1. NaLi2N9 (C2/m): HSE06 (remark: doubtful: it includes the strain energy of another functional's geometry) energy of mixing from NaN3 and LiN3 in the R-3m structure 8.228 meV/atom